{"compound": "Sr-Mg-Ag-Zn compound Sr2MgAg2Zn", "space_group": "#72", "method": "r2SCAN", "N(E_F) [per eV per atom]": 0.62}
{"compound": "C2H6N8O3Pb", "space_group": "#14", "method": "r2SCAN+rVV10", "mean Pb Bader volume [Å³]": 23.2, "mean C Bader volume [Å³]": 6.5, "mean O Bader volume [Å³]": 18.6, "mean N Bader volume [Å³]": 12.8, "mean H Bader volume [Å³]": 1.9}
{"compound": "Ba-Pt-Au-In compound Ba8PtAu2In", "space_group": "#10", "method": "r2SCAN", "spin contribution to the total magnetic moment with SOC [μB per formula unit]": 0.22}
{"compound": "C9H14AgN5S3", "space_group": "P63/m", "method": "r2SCAN+rVV10", "hole effective mass in the ab plane [m0]": 8.6, "c-axis hole effective mass [m0]": 3.9}
{"compound": "ScMoB2 (scandium molybdenum boride)", "space_group": "#38", "method": "r2SCAN", "abs(C_Q) for Mo [MHz]": 2.99, "highest Mo NQR frequency [MHz]": 0.896}
{"compound": "Co2Pt", "space_group": "Immm", "method": "r2SCAN", "absorption cross section per particle volume (C_abs/V) for a small sphere immersed in water, 400 to 700 nm [μm²/μm³]": 12, "absorption cross section per particle volume (C_abs/V) for a small sphere immersed in water, 700 to 1350 nm [μm²/μm³]": 3.3}
{"compound": "KHg(CN)2I", "space_group": "Cmcm", "method": "r2SCAN+rVV10 shifted to the HSE06 gap", "long-wavelength limit of the optical refractive index n_∞": 1.89, "electronic contribution to the dielectric constant": 3.57, "optical constant n at 589 nm": 1.96, "Δn(λ → ∞)": 0.045, "Δn(589 nm)": 0.052, "Abbe's number": 16}
{"compound": "C2SeY2", "space_group": "#15", "method": "r2SCAN", "average QTAIM charge of Y [e]": 1.88, "average QTAIM charge of C [e]": -1.15, "average QTAIM charge of Se [e]": -1.46}
{"compound": "Ir-Pt-Zn compound IrPt2Zn6", "space_group": "#12", "method": "r2SCAN", "mean Ir Bader volume [Å³]": 18.3, "mean Pt Bader volume [Å³]": 19.4, "mean Zn Bader volume [Å³]": 11.6}
{"compound": "Ba7BiTe5 (barium bismuth telluride)", "space_group": "#63", "method": "r2SCAN+rVV10", "N(E_F) [per eV per atom]": 0.17}
{"compound": "TaCoNiRh", "space_group": "Pmmm", "method": "r2SCAN", "CIELAB lightness": 84, "CIE 1976 a* coordinate": 0.00, "CIELAB b*": 1, "CIELAB chroma": 1}
{"compound": "O3SbY3", "space_group": "#12", "method": "r2SCAN shifted to the HSE06 gap", "refractive index for 589 nm light polarised parallel to the b-axis": 3.17, "refractive index at 589 nm in a direction 14° from the a axis": 2.84, "n (λ = 589 nm, E at 43° to c)": 3.14}